Calculated properties

DFT-r2SCAN run on LiNiCu3 (space group Cmcm) finished: volume = 11 Å³ per atom
DFT-PBEsol run on La3Sb2Te (space group Immm) finished: density = 6.55 g/cm³, energy above competing phases = -3 meV/atom, states at Fermi level = 0.35 per eV per atom